At the r²SCAN level, VCsSe2 (C2/c) shows a highest spin magnetic moment among all atomic sites of 1.877 μB.
At the BEEF-vdW level, the Mo4V3(100) surface (I4/mmm) (7.6 Å film) shows an electronic density of states near the Fermi level (within about 0.2 eV) of 1.005 states/eV per atom.